{"formula": "K2AgTaS4", "sg": "Fddd", "xc": "PBE", "calculated Eg^dir [eV]": 2.486}